| Crystal | System | Functional | Remark | Isotropic ¹⁷O hyperfine coupling [MHz] | Principal ¹⁷O hyperfine value (smallest in size) [MHz] | Principal ¹⁷O hyperfine value (middle in size) [MHz] | Principal ¹⁷O hyperfine value (largest in size) [MHz] |
|---|---|---|---|---|---|---|---|
| amorphous In-Ga-Zn-O (In:Ga:Zn = 1:4:1) | O atom (neighbours Ga at 1.84 Å (which has 4 O), Ga at 1.89 Å (3 O), In at 2.13 Å (6 O); 3.03 Å from the defect) at an O vacancy (charge +1; the missing O was bonded to 1 In and 2 Ga; nearest metals Ga at 1.8 Å, Ga at 2.0 Å, In at 3.1 Å, Ga at 3.2 Å and Zn at 3.3 Å) | DFT-r2SCAN | not checked against measurements; a learned potential made the glass; this form is never the stable one in HSE06 | -66.0 | -53.4 | -53.7 | -90.9 |
| amorphous In-Ga-Zn-O (In:Ga:Zn = 1:2:1) | O atom (neighbours Ga at 1.92 Å (which has 4 O), In at 2.14 Å (4 O), In at 2.17 Å (6 O); 1.97 Å from the defect) at an O vacancy holding one H (charge 0; as H on metal; the missing O was bonded to 1 In and 2 Ga; nearest metals In at 1.7 Å, Ga at 1.8 Å, In at 2.7 Å, Ga at 2.8 Å and Ga at 3.3 Å) | HSE06 on r2SCAN geometries | not checked against measurements; a learned potential made the glass; it may ionize in a larger cell; this form is never the stable one in HSE06 | -71.0 | -54.0 | -55.0 | -103 |
| amorphous In-Zn oxide (In:Zn = 2:1) | O atom (neighbours Zn at 1.95 Å (which has 4 O), In at 2.10 Å (6 O), In at 2.14 Å (6 O); H at 2.27 Å; 2.27 Å from the defect) at interstitial H (charge 0; as H on metal; nearest metals Zn at 1.8 Å, Zn at 1.9 Å, Zn at 2.4 Å, In at 2.6 Å and In at 2.9 Å) | LAK on r2SCAN geometries | a learned potential made the glass; the structure isn't a minimum in HSE06; this form is never the stable one in HSE06 | -46.0 | -16.0 | -16.0 | -105 |
| a-In-Ga-O (cation ratio In:Ga = 1:5) | O atom (neighbours Ga at 1.83 Å (which has 3 O), Ga at 1.84 Å (4 O), In at 2.16 Å (5 O); 3.55 Å from the defect) at an O vacancy holding one H (charge 0; as H on metal; the missing O was bonded to 3 Ga; nearest metals Ga at 1.8 Å, Ga at 2.0 Å, Ga at 2.7 Å, Ga at 3.1 Å and Ga at 3.4 Å) | HSE06 on r2SCAN geometries | not checked against measurements; a learned potential made the glass; this form is never the stable one in HSE06 | -88.0 | -75.0 | -76.0 | -112 |